Simulation summary

1. ZnSr₂AsN (P4/mmm): r²SCAN+rVV10 heat of formation -0.87 eV atom⁻¹
2. Cd2SnGeN4 (Pmn21): r²SCAN heat of formation 0.04 eV atom⁻¹
3. La2TiO5 (Pnma): HSE06 heat of formation -3.54 eV atom⁻¹
4. CeAg3Te3 (R-3): r²SCAN+rVV10 heat of formation -0.67 eV atom⁻¹
5. Ag2MgGeTe4 (I-42m): r²SCAN+rVV10 heat of formation -0.28 eV atom⁻¹
6. Sc₄AsTe₃ (Cmmm): r²SCAN heat of formation -1.40 eV atom⁻¹
7. scandium niobium germanide (ScNbGe) (I4/mmm): r²SCAN heat of formation -0.70 eV atom⁻¹
8. MnFeGa₂ intermetallic (P4/mmm): r²SCAN heat of formation -0.16 eV atom⁻¹
9. Ba3GeO (Pnma): r²SCAN+rVV10 heat of formation -1.56 eV atom⁻¹
10. cesium uranium oxide (Cs₂UO₄) (I4/mmm): r²SCAN heat of formation -2.84 eV atom⁻¹; vs measured: formation enthalpy = -1928 kJ/mol (298.15 K)
11. lanthanum indium oxide (La₆In₂O) (Fm3̄m): r²SCAN+rVV10 heat of formation -0.98 eV atom⁻¹
12. lithium fluoride (Li₄F₃) (R3̄m): r²SCAN heat of formation -2.67 eV atom⁻¹
13. fergusonite LuNbO4 (C2/c): r²SCAN heat of formation -3.43 eV atom⁻¹
14. InZnAsTe (Pmn2₁): r²SCAN heat of formation -0.47 eV atom⁻¹
15. SnCsSbTe₃ (P3m1): r²SCAN+rVV10 heat of formation -0.51 eV atom⁻¹
16. Ta2CN (P4/mmm): r²SCAN heat of formation -0.84 eV atom⁻¹
17. terbium nickel silicide (Tb₃NiSi₂) (Pnma): r²SCAN heat of formation -0.81 eV atom⁻¹
18. praseodymium iridium silicide (Pr₃Ir₄Si₄) (Immm): r²SCAN heat of formation -1.06 eV atom⁻¹
19. Y₁₂Si₅S₂₈ (P1): r²SCAN+rVV10 heat of formation -1.88 eV atom⁻¹
20. nickel germanide (NiGe) (P4/nmm): r²SCAN heat of formation -0.14 eV atom⁻¹
21. 3C-Ag, treated as non-magnetic: r²SCAN heat of formation 0.00 eV atom⁻¹
22. actinium iron nitride (AcFeN₂) (P3₁21): r²SCAN+rVV10 heat of formation -0.99 eV atom⁻¹
23. potassium thallium praseodymium telluride (K₃TlPr₄Te₈) (R3̄m): r²SCAN+rVV10 heat of formation -1.57 eV atom⁻¹
24. WGe2 (I4/mmm): r²SCAN heat of formation 0.13 eV atom⁻¹
25. La4TaN5 (I4): r²SCAN heat of formation -1.50 eV atom⁻¹
26. vanadium manganese iron silicide (VMnFe₄Si₂) (R3̄m): r²SCAN heat of formation -0.28 eV atom⁻¹
27. yttrium nickel silicide (YNiSi₂) (Cmcm): r²SCAN heat of formation -0.87 eV atom⁻¹
28. Sb₂OS₂ (P1̄): HSE06+D3 heat of formation -0.64 eV atom⁻¹
29. neodymium gallium telluride (NdGaTe₂) (P2₁/m): r²SCAN+rVV10 heat of formation -1.17 eV atom⁻¹
30. Zn7P10 (Fdd2): r²SCAN+rVV10 heat of formation -0.24 eV atom⁻¹
31. In₄As₃N (P4̄3m): r²SCAN heat of formation -0.18 eV atom⁻¹
32. copper nickel sulfide (CuNiS₂) (R3m): r²SCAN+rVV10 heat of formation -0.36 eV atom⁻¹